DFT results

Q: What does DD-PBE0 on HSE06 geometries give for the vacancy–Mg complex (v_O–Mg_Al) in theta-aluminium oxide in C2/m (charge 0, spin 1/2, on the O site with 3 Al at a mean 1.83 Å and the Al site with 6 O at a mean 1.93 Å, about C1 symmetry, nucleus: Mg with 5 O at 1.95 to 2.10 Å, part of the defect, 3.33 Å from the atom with the most spin) (remark: this charge is never the stable one)?
A: The ²⁵Mg quadrupolar coupling constant C_Q is 13.4 MHz and the Voronoi atomic spin population ρ is 0.111 electrons.

Task: estimate the r²SCAN on HSE06 geometries result for the Ti–F complex (Ti_Mg–F_O) in rock salt magnesium monoxide (charge 0, spin 3/2, about Cs symmetry, nucleus: Mg with 5 O at 2.03 to 2.13 Å, 2.93 Å from the atom with the most spin, mean of 2 alike).
Answer: ²⁵Mg quadrupolar coupling constant C_Q 4.92 MHz and Voronoi atomic spin population ρ 0.089 electrons

Q: What does DD-PBE0 on HSE06 geometries give for the Mg–Li complex (Mg_Ga–Li_Ga) in wurtzite gallium mononitride in P6₃mc (charge -1, spin 1, about Cs symmetry, nucleus: Mg with 4 N at 2.02 to 2.05 Å, part of the defect, 2.04 Å from the atom with the most spin)?
A: The ²⁵Mg quadrupolar coupling constant C_Q is 5.59 MHz and the Voronoi atomic spin population ρ is 0.005 electrons.

Task: estimate the PBEsol on HSE06 geometries result for the Mg–Al complex (Mg_Ti–Al_Ti) in rutile titanium(IV) oxide (charge 0, spin 1/2, about C1 symmetry, nucleus: Mg with 6 O at 1.99 to 2.29 Å, part of the defect, 2.98 Å from the atom with the most spin) (remark: a lower, rearranged state exists).
Answer: ²⁵Mg quadrupolar coupling constant C_Q 7.70 MHz and Voronoi atomic spin population ρ 0.007 electrons

Q: What does PBEsol on HSE06 geometries give for Mg on Ga's site next to a vacancy of P in zinc-blende GaP in F-43m (charge +1, spin 1/2, about C3v symmetry, nucleus: Mg with 3 P at 2.46 Å, part of the defect, 3.95 Å from the atom with the most spin) (remark: this charge is never the stable one)?
A: The ²⁵Mg quadrupolar coupling constant C_Q is 17.1 MHz and the Voronoi atomic spin population ρ is 0.131 electrons.

Task: estimate the PBEsol on HSE06 geometries result for Mg on Si's site next to Sn on Si's site in alpha-quartz SiO2 in P3221 (charge -1, spin 1/2, about C1 symmetry, nucleus: Mg with 4 O at 1.82 to 2.01 Å, part of the defect, 2.01 Å from the atom with the most spin) (remark: HSE06, which gave the structure, may spread the hole too far).
Answer: ²⁵Mg quadrupolar coupling constant C_Q 20.5 MHz and Voronoi atomic spin population ρ -0.006 electrons

Q: What does PBEsol on HSE06 geometries give for F on O's site next to Mg on Hf's site in HfO2 in Pca21 (charge 0, spin 1/2, on the O site with 3 Hf at a mean 2.10 Å, about C1 symmetry, nucleus: Mg with 6 O at 2.08 to 2.30 Å and 1 F at 2.33 Å, part of the defect, 2.1 Å from the atom with the most spin) (remark: this charge is never the stable one; the electron may be partly the host's own)?
A: The ²⁵Mg quadrupolar coupling constant C_Q is 8.66 MHz and the Voronoi atomic spin population ρ is -0.004 electrons.

Task: estimate the PBEsol on HSE06 geometries result for the Y–Mg complex (Y_Al–Mg_Al) in wurtzite aluminium nitride (charge +1, spin 1, about C1 symmetry, nucleus: Mg with 4 N at 1.96 to 2.11 Å, part of the defect, 2.1 Å from the atom with the most spin).
Answer: ²⁵Mg quadrupolar coupling constant C_Q -12.1 MHz and Voronoi atomic spin population ρ 0.024 electrons